rutile VO2 [P42/mnm] by optB86b-vdW (remark: doubtful: it includes the strain energy of another functional's geometry) => total energy relative to the CaF₂-type structure -298.4 meV/atom
HfO2 [P42/nmc] by GGA-PBEsol => total energy relative to the CaF₂-type structure -23.00 meV/atom